Calculated properties

Q: What does r2SCAN give for ordered GaP0.2As0.8 [I-4m2, #119] (+1.6% (001) biaxial strain, out-of-plane dimension fixed)?
A: The strain-induced change in total energy is 5.936 meV per atom and the mean in-plane normal stress in the tension-positive convention is 2.580 GPa.

Task: estimate the optB86b-vdW result for Sb2S2Se [R-3m, #166] ((0001)-plane biaxial strain: -0.75%) (remark: doubtful).
Answer: strain-induced change in total energy 0.913 meV per atom

Task: estimate the PBEsol result for Ga3Al2PAs4 [R3m] (-2.4% uniaxial strain along [11-20], other dimensions held).
Answer: strain-induced change in total energy 5.752 meV per atom and stress along the uniaxial loading direction (positive for tension) -3.528 GPa

Q: What does r2SCAN give for In3AlAs4 [P3m1] (+1.5% biaxial strain in the (0001) plane, other dimensions held)?
A: The strain-induced change in total energy is 5.478 meV per atom and the mean in-plane normal stress in the tension-positive convention is 2.093 GPa.

Q: What does MACE-MPA-0 (machine-learned potential) give for ordered Mg0.2Cd0.8O [I-4, #82] (uniaxially strained by -2.25% along [001], zero transverse strain)?
A: The strain-induced change in total energy is 2.859 meV per atom and the stress along the uniaxial loading direction (positive for tension) is -2.574 GPa.

Task: estimate the PBEsol result for B-divanadium pentoxide [C2/c, #15] (applied [001]–[010] shear of +4.5%).
Answer: strain-induced change in total energy 3.255 meV per atom and shear stress τ 2.292 GPa

Q: What does PBEsol give for B2 iron monosilicide (+2% (110) biaxial strain, out-of-plane dimension fixed)?
A: The strain-induced change in total energy is 14.28 meV per atom and the mean in-plane normal stress in the tension-positive convention is 10.53 GPa.

Q: What does PET-OMAD-S (machine-learned potential) give for Ge13C [I-4m2, #119] ((001)-plane biaxial strain: +2%)?
A: The strain-induced change in total energy is 5.895 meV per atom and the mean in-plane normal stress in the tension-positive convention is 2.240 GPa.

Q: What does PBEsol give for KBrCl2 [R-3m, #166] (applied [1-100]–[0001] shear of +3%)?
A: The strain-induced change in total energy is 0.032 meV per atom and the shear stress τ is 0.009 GPa.

Task: estimate the r²SCAN+D3(BJ) result for wurtzite cadmium monosulfide (uniaxially strained by +3% along [0001], zero transverse strain).
Answer: strain-induced change in total energy 6.376 meV per atom and stress along the uniaxial loading direction (positive for tension) 2.808 GPa

Q: What does SevenNet-0 (machine-learned potential) give for ScInN2 [P4/nmm] (+0.75% biaxial strain in the (001) plane)?
A: The strain-induced change in total energy is 1.193 meV per atom and the mean in-plane normal stress in the tension-positive convention is 2.056 GPa.

Task: estimate the MS0 result for magnesium boronitride (Mg3BN3) [P4/mmm, #123] ((001)-plane biaxial strain: +0.8%).
Answer: strain-induced change in total energy 0.966 meV per atom and mean in-plane normal stress in the tension-positive convention 2.264 GPa